Computed values

When Ag₁₆Cu₈PdO₄(PO₄)₇ in #1 is calculated with DFT (r2SCAN), the density is 6.22 g/cm³, the energy above competing phases is 109 meV/atom and the cohesive energy is 4.17 eV/atom. When ZnSO4 (Pnma) is measured, the cohesive energy is 2389 kJ/mol (standard enthalpy of atomisation at 298 K). When ZnSO4 (orthorhombic, Pnma) is measured, the density is 3.8 g/cm³ (298 K). When ZnSO₄ in #82 is calculated with r²SCAN+rVV10, the density is 3.15 g/cm³, the energy above competing phases is 44 meV/atom and the cohesive energy is 4.23 eV/atom. When Mg(ClO3)2·2H2O in P21/c is calculated with r²SCAN+rVV10, the density is 2.35 g/cm³, the energy above competing phases is 56 meV/atom and the cohesive energy is 3.32 eV/atom. We ran r²SCAN+rVV10 on Tb₂FeRuSi₂ in #115 and found that its density is 8.02 g/cm³, its energy above competing phases is 70 meV/atom and its states at Fermi level is 0.46 per eV per atom. When Bi₇ScV₂₄O₇₂ in #5 is calculated with DFT (r2SCAN), the density is 4.11 g/cm³, the energy above competing phases is 54 meV/atom and the cohesive energy is 5.55 eV/atom. When BaCuInS₃ in #63 is calculated with DFT (r2SCAN), the density is 5.13 g/cm³, the energy above competing phases is 46 meV/atom and the cohesive energy is 4.07 eV/atom. We ran DFT (r2SCAN) on ScMg2Ni in I4/mmm and found that its density is 3.37 g/cm³, its energy above competing phases is 46 meV/atom, its cohesive energy is 3.21 eV/atom and its states at Fermi level is 0.61 per eV per atom. When BaSn in #63 is calculated with DFT (r2SCAN), the density is 5.32 g/cm³, the cohesive energy is 3.49 eV/atom and the states at Fermi level is 0.253 per eV per atom. We ran r²SCAN+rVV10 on Sr₂ZnAsN in #123 and found that its density is 5.10 g/cm³, its energy above competing phases is 153 meV/atom, its cohesive energy is 3.56 eV/atom and its states at Fermi level is 0.15 per eV per atom. We ran DFT (r2SCAN) on K₃Zn₂O₄ in #15 and found that its density is 3.57 g/cm³, its energy above competing phases is 53 meV/atom, its cohesive energy is 3.29 eV/atom and its states at Fermi level is 0.55 per eV per atom. When Ni₂Mo₃Se₄ in #2 is calculated with DFT (r2SCAN), the density is 6.87 g/cm³, the energy above competing phases is 99 meV/atom, the cohesive energy is 4.45 eV/atom and the states at Fermi level is 0.33 per eV per atom. We ran r²SCAN+rVV10 on Zr₂MoPd in #123 and found that its density is 8.71 g/cm³, its energy above competing phases is -8 meV/atom, its cohesive energy is 6.01 eV/atom and its states at Fermi level is 0.61 per eV per atom. Experiment gives HfSiO4 (I41/amd) a density of 7 g/cm³ (tetragonal, 298 K). We ran DFT (r2SCAN) on HfSiO4 in I41/amd and found that its density is 6.95 g/cm³, its energy above competing phases is -40 meV/atom and its cohesive energy is 7.18 eV/atom. We ran r²SCAN+rVV10 on YZrGe in #129 and found that its density is 6.09 g/cm³, its energy above competing phases is 13 meV/atom, its cohesive energy is 5.62 eV/atom and its states at Fermi level is 0.68 per eV per atom. We ran DFT (r2SCAN) on Nb2Ni3Si in P63/mmc and found that its density is 8.35 g/cm³, its energy above competing phases is 9 meV/atom, its cohesive energy is 5.75 eV/atom and its states at Fermi level is 0.59 per eV per atom. Experiment gives ScB2 (P6/mmm) a density of 3.67 g/cm³ (hexagonal). When AlB2-type ScB₂ is calculated with DFT (r2SCAN), the density is 3.67 g/cm³, the cohesive energy is 6.37 eV/atom and the states at Fermi level is 0.283 per eV per atom.